First-principles data

We ran DFT (r2SCAN) on Ti₃VO₈ (space group No. 21) (under biaxial strain of -2.25% in the (100) plane) and found that its average in-plane normal stress (+ tensile, − compressive) is -5.354 GPa.
When C₃H₆N₈ (space group No. 2) (under biaxial strain of +2% in the (001) plane) is calculated with HSE06+D3(BJ) (remark: doubtful), the direction-averaged hole mass m_h (harmonic mean) is 3.106 m_0.
When CrRh (space group Amm2) is calculated with DFT-PBEsol, the unit-cell parameter a is 2.642 angstrom, the b is 12.72 angstrom, the cell parameter along the c axis is 4.454 angstrom, the mass density is 10.31 g cm⁻³ and the mean NN distance is 2.432 angstrom.
We ran PBEsol+D3(BJ) on Li₂MgCl₄ (space group No. 65) (at the lattice parameters of Li₂MgBr₄) and found that its effective mass of electrons is 0.44 m_0.
We ran DFT (LDA) on MgHgS₂ (space group No. 8) and found that its calculated direct gap E_g,dir is 0.963 eV.
We ran MACE-MPA-0 (machine-learned potential) on NbTi₂SiC₄ (space group No. 156) and found that its cell volume per atom is 12.9 Å³/atom.
We ran GW (G0W0@HSE06) on Sb7O5F11 (space group C2) (at 7.5 GPa) and found that its calculated direct gap E_g,dir is 5.845 eV.
We ran DFT-PBEsol on LaYMn₂Al₆ (space group No. 225) and found that its density of states within about 0.2 eV of the Fermi energy is 0.379 states/eV per atom, its G_VRH is 52.01 GPa, its E_VRH is 131.5 GPa, its elastic stiffness coefficient c11 is 245.6 GPa, its elastic stiffness coefficient c12 is 16.49 GPa and its elastic stiffness coefficient c44 is 28.70 GPa.
When As₄Se₂S₃ (space group No. 15) (-1.2% uniaxial strain parallel to [100]) is calculated with r²SCAN+rVV10 (remark: doubtful), the direction-averaged hole mass m_h (harmonic mean) is 0.455 m_0.
We ran DFT (r2SCAN) on Cd3Be5S4Se4 (space group P3m1) (at 4 GPa) and found that its direction-averaged hole mass m_h (harmonic mean) is 0.437 m_0.
We ran DFT-PBEsol on Co₃CuAl₃ (space group No. 160) (remark: doubtful) and found that its unit-cell parameter a is 2.654 angstrom, its cell parameter along the c axis is 42.29 angstrom, its mass density is 6.205 g cm⁻³, its mean NN distance is 2.453 angstrom, its distance from cobalt to the closest atom in its first coordination shell is 2.392 angstrom and its distance from cobalt to the furthest atom in its first coordination sphere is 2.654 angstrom.
We ran HISS on ScRh₄Ga₃ (space group No. 166) and found that its density of states within about 0.2 eV of the Fermi energy is 0.181 states/eV per atom.